First-principles data

initially bare Si(111), with adatoms and rest atoms (2×2), after adsorbing 3.9 Br per nm², 1.53 nm² cell / r2SCAN+rVV10 (remark: this method missed its lab check on level shifts) / E_VBM − E_vac for the upper half of the slab: -5.58 eV / LUMO energy of the top half of the slab with respect to the vacuum level: -4.66 eV